Pd3Se4 (No. 2), S dopant on a Se site (5-fold site), 1 in 20; r²SCAN (remark: doubtful: it includes the strain energy of another functional's geometry); substitution energy 0.16 eV